DFT results

decomposition of adsorbed CHC to adsorbed CH and adsorbed atomic carbon on Ni/Si-terminated NiSi(111) by rev-vdW-DF2 (remark: this method missed its lab check; the saddle has no imaginary mode on a rigid slab; the surface itself rearranges; the barrier may be too low, as DFT didn't follow the whole path) -> forward barrier Ea,fwd, referenced to the adsorbed reactant 1.59 eV
SiHF3* dissociation to SiHF2* + F* at the (0001) surface of ruthenium by RPBE//rev-vdW-DF2 (remark: the path may rise further; it probably has a faster way to split; only an estimate, as no saddle converged; the reactant is unbound in this method, so this means little) -> forward barrier Ea,fwd, referenced to the adsorbed reactant 1.17 eV
SiBrCl2(ads) → SiBrCl(ads) + Cl(ads) on Si-terminated Mo3Si(110) by optB88-vdW//rev-vdW-DF2 (remark: the same calculation in rev-vdW-DF2 missed its lab check) -> forward barrier Ea,fwd, referenced to the adsorbed reactant 0.35 eV
reaction Ni(acac)2* → Ni(CH3C(O)CC(CH3)O)(acac)* + H* on Al/Ni-terminated NiAl(110) precovered with 12.2 Al per nm², 1.64 nm² cell, acac: acetylacetonate by r2SCAN+rVV10//rev-vdW-DF2 (remark: the same calculation in rev-vdW-DF2 missed its lab check on clean surfaces' barriers; an adsorbed state may be short-lived) -> forward barrier Ea,fwd, referenced to the adsorbed reactant 1.41 eV